First-principles data

According to r²SCAN, a (110)-oriented surface of MgCu<sub>5</sub> (space group C2/m) (10.0 Å thick layer) has a γ<sub>surf</sub> of 1.61 J/m². At the GGA-PBEsol level, the (101) surface of Fe4Co3 (space group I4/mmm) (8.3 Å film) shows a magnetic moment per atom of 2.31 μB per atom. At the GGA-PBEsol level, Na4Lu4Se5S3 (space group Cm) shows an average volume per atom of 23.0 Å³ per atom. According to SG4, a C<sub>i</sub>[0] center in V<sub>15</sub>Rh (space group Pm-3m) (supercell size: 32 atoms) has a density of states within about 0.4 eV of the Fermi energy of 1.247 states/eV per atom. At the HSE level, BaAlSiH (space group P3m1) shows an onset energy of strong light absorption (abs. coeff. 10/μm) of 1.825 eV, a reflectance (589 nm) of 37.42 %, a 589 nm refractive index of 4.018, an absorption index k at 589 nm of 0.709, a 193 nm refractive index of 1.226 and an absorption index k at 193 nm of 2.088. At the SOGGA level, a F<sub>C</sub> center in HfZrCS (space group P-6m2) (site fraction 1/8) shows a density of states within about 0.4 eV of the Fermi energy of 0.304 states/eV per atom. At the GGA-PBEsol level, ZrOsAs (space group P-62m) shows an average volume per atom of 16.2 Å³ per atom. At the B3LYP level, a Va<sub>Fe</sub>[0] center in Sr<sub>2</sub>FeO<sub>3</sub> (space group Immm) (supercell size: 30 atoms) shows a calculated largest energy gap near the Fermi level of 2.274 eV, a calculated ε(lowest unoccupied) − ε(highest occupied) of 2.274 eV, a total magnetization of the cell of 14 μ_B and a highest spin moment of any atom of 3.424 μ_B. According to HSE, TiRhP (space group F-43m) has a Hill shear modulus of 70.08 GPa, a polycrystalline Young's modulus (Hill) of 187.8 GPa, a C<sub>11</sub> of 255.6 GPa, a C<sub>12</sub> of 166.2 GPa, a C<sub>44</sub> of 94.79 GPa and a Poisson's ratio (Voigt–Reuss–Hill average) of 0.340. According to HSE, BaCaCdSb<sub>2</sub> (space group Cmc2<sub>1</sub>) has a calculated largest energy gap near the Fermi level of 0.800 eV and a calculated ε(lowest unoccupied) − ε(highest occupied) of 0.800 eV. According to r2SCAN+rVV10, a Zn<sub>Ga</sub> center in Ba<sub>3</sub>Ga<sub>2</sub>Ge<sub>2</sub> (space group Immm) (site fraction 1/10) has a density of states within about 0.4 eV of the Fermi energy of 0.393 states/eV per atom. According to GGA-PBEsol, Ag2TlAlS4 (space group I-4) (remark: doubtful) has a direction-averaged hole mass m<sub>h</sub> (harmonic mean) of 0.383 m_e. At the PET-OMAD-S (machine-learned potential) level, a (110)-oriented surface of Sc<sub>5</sub>Rh<sub>4</sub>Sn (space group P4/mmm) (6.7 Å thick layer) shows a γ<sub>surf</sub> of 1.47 J/m². According to r2SCAN+SOC, Sc substituting for Hf (site 2 of 2) in Hf2Ta3VC6 (space group P3m1) (1 in 8) has a density of states within about 0.4 eV of the Fermi energy of 0.276 states/eV per atom. At the GGA-PBEsol level, a (10-11)-oriented surface of Sc<sub>4</sub>Pt<sub>2</sub>Ag (space group R-3m) (3.9 Å thick layer) shows a vacuum work function of 2.62 eV. At the PET-OMAD-S (machine-learned potential) level, CaMgCu<sub>2</sub>P<sub>2</sub> (space group P-3m1) shows a wavenumber of the lowest-lying optical phonon at the Brillouin zone centre (negative if imaginary) of 105.9 cm-1. According to r²SCAN, a (11-20)-oriented surface of V<sub>2</sub>GaC MAX phase (5.8 Å thick layer) has an average nearest-neighbor distance ⟨d<sub>NN</sub>⟩ of 2.105 Å, a film thickness t from the outermost nuclear positions of 4.495 Å and a separation of the closest pair of atoms of 1.918 Å. At the r²SCAN level, a (100)-oriented surface of La<sub>4</sub>SSe<sub>5</sub> (space group Immm) (4.3 Å thick layer) shows a γ<sub>surf</sub> of 0.62 J/m². According to PET-OMat-S (machine-learned potential), Sc<sub>2</sub>Mn<sub>2</sub>CoAl (space group C2/m) has an average volume per atom of 14.8 Å³ per atom. At the HSE level, Co substituting for Pt in MgLaPtGe2 (space group I-4m2) (1 in 5) shows a ΔE<sub>sub</sub> of 2.59 eV. According to GGA-PBEsol, Zr<sub>6</sub>FeGa<sub>2</sub> (space group P-62m) has an average volume per atom of 19.1 Å³ per atom. According to LDA, a (001)-oriented surface of IrAl<sub>3</sub> (space group Cmcm) (12.7 Å thick layer) (remark: doubtful: it includes the strain energy of another functional's geometry) has a γ<sub>surf</sub> of 2.20 J/m². At the GGA-PBEsol level, a (311)-oriented surface of Pu<sub>3</sub>Ga (space group Pm-3m) (6.7 Å thick layer) (remark: not the ground state) shows a vacuum work function of 3.12 eV. According to GGA-PBEsol, a (010)-oriented surface of MgCdZnSe<sub>3</sub> (space group Imm2) (4.2 Å thick layer) has a calculated band gap E<sub>g</sub> of 2.24 eV. At the GGA-PBEsol level, a H<sub>i</sub>[0] center in Y<sub>2</sub>Pt<sub>2</sub>Pd<sub>4</sub>B (space group I4/mmm) (supercell size: 36 atoms) shows a density of states within about 0.4 eV of the Fermi energy of 0.381 states/eV per atom. According to GGA-PBEsol, a Va<sub>C</sub>[0] center (site 1 of 2) in Ge<sub>3</sub>C<sub>2</sub> (space group I-4m2) (supercell size: 50 atoms) has a density of states within about 0.4 eV of the Fermi energy of 0.160 states/eV per atom. At the r2SCAN+D3(BJ)-ATM level, the (010) surface of VNbO4 (space group C2/c) (10.0 Å film) shows an E<sub>vac</sub> − E<sub>VBM</sub> of 5.27 eV. At the TASK level, the (100) surface of CaRuSn (space group P4/nmm) (6.8 Å film) shows a vacuum work function of 3.17 eV. At the GGA-PBEsol level, a (110)-oriented film of DyS (dysprosium monosulfide) (~8 Å thick, outermost Dy replaced by Y) shows an average nearest-neighbor distance ⟨d<sub>NN</sub>⟩ of 2.691 Å, a thickness t measured between outermost atomic centres of 5.940 Å and a d<sub>NN</sub> between a substituted site and the rest of the film of 2.634 Å. According to GGA-PBEsol, an In<sub>Sb</sub> center in Ca<sub>2</sub>Pd<sub>6</sub>Sb<sub>3</sub> (space group P31m) (site fraction 1/9) has a ΔE<sub>sub</sub> of 0.72 eV. According to HSE, the (100) surface of RuHfPb₂O₆ (space group I4/m) (8.5 Å slab) has a calculated band gap E<sub>g</sub> of 1.65 eV. At the r2SCAN+rVV10 level, a (001)-oriented surface of AuCu<sub>3</sub>Al<sub>2</sub> (space group I4<sub>1</sub>/amd) (17.2 Å thick layer) shows a calculated band gap E<sub>g</sub> of 0.00 eV.